First-principles data

SbTeSe3 (No. 11) by r2SCAN+rVV10 -> lightness in the CIE L*a*b* color space 71, CIELAB a* 0.00, CIE b* -6, colour coordinate C* (CIELAB) 6
Zr2RhIrGe2 (No. 26) by r2SCAN -> lightness in the CIE L*a*b* color space 75, CIELAB a* 3, CIE b* 2, colour coordinate C* (CIELAB) 3